compound & case & functional & remark & result \\
\hline
aluminum nitride (AlN) & Si_N, spin magnetic moments of 2 and 1 μB in charge states +1 and 0, respectively & HISS & such values missed their lab check & emission linewidth at 0 K for hole capture by the 0 charge state 0.50 eV \\
layered hexagonal (held flat) Al0.67Sc0.33N with Gd on 16.7% of the cation sites & stress-free, one quasi-random Al24Sc16Gd8N48 cell & DFT (LDA) & not checked against measurements & relative energy with respect to the wurtzite phase 75.6 meV per formula unit \\
one Re atom on free-standing pristine monolayer 1T-PtSe2 & - & RPBE on r2SCAN+rVV10 geometries & not checked against measurements; may not be converged & penetration barrier through the sheet from the most stable site 1.16 eV \\
H_Al defect in the first atomic plane of the Al-terminated (001) facet of θ-CuAl2 & H sits at the side of the vacancy, whose formation is included & rev-vdW-DF2 & this method missed its lab check on pure metals; metastable, as the impurity lies lower away from the site & substitution energy (H taken from gaseous ½ H2, Al returned to solid Al) 0.39 eV; E_segr from a like site at 4.7 Å depth to this site (negative if exothermic) -0.94 eV \\